First-principles data

SnCd3SeTe3 (Amm2), +3% shear strain between [100] and [010] by PBEsol => DOS within ~0.2 eV of EF 0.128 states/eV per atom, energy relative to the unstrained structure 0.914 meV atom⁻¹, shear stress 0.300 GPa
tetragonal Ga4P3Sb (I-42m, #121) by HSE06 => unit-cell parameter a 5.624 Å, lattice constant c 11.22 Å, ρ_calc 4.620 g/cm^3, mean nearest-neighbour distance 2.400 Å
orthorhombic CuIrWNb (Pmm2, #25) by MS-B86bl (remark: doubtful: it includes the strain energy of another functional's geometry) => heat of formation -0.12 eV atom⁻¹
orthorhombic AlCsS2 (Immm, #71), under an applied pressure of 8 GPa by r²SCAN => cell volume per atom 24.0 Å³ per atom
orthorhombic elemental bromine (Cmce, #64) by DD-PBE0 => calculated band-gap energy 2.40 eV
cubic PbTlBr3 (Pm-3m, #221) by r²SCAN => heat of formation -1.04 eV atom⁻¹
monoclinic In4STe5 (C2/m, #12) by HSE06 => calculated band-gap energy 0.00 eV
trigonal InHgTeI (P3m1, #156), biaxially strained by -0.8% in the (0001) plane by LDA => electron band mass 0.10 m0
Nb3Cu5 (P4/mmm) by SevenNet-l3i5 (machine-learned potential) (remark: doubtful: it relaxed to a cell whose proportions differ from the given one's by over 8%) => lowest ω_opt(Γ) (< 0 if imaginary) 60.81 cm-1
Zn7HgSe7Te (P3m1) by PBEsol => calculated lowest direct band-gap energy E_dir 0.176 eV
rhombohedral Al2In6P3As5 (R3m, #160) by r²SCAN => unit-cell parameter a 4.185 Å, lattice constant c 82.24 Å, ρ_calc 4.834 g/cm^3, mean nearest-neighbour distance 2.530 Å
tetragonal Ni2PdCu3Fe6 (P4/mmm, #123), -2.25% biaxial strain parallel to (001), zero out-of-plane strain by PBEsol => net spin moment 1.40 μ_B/atom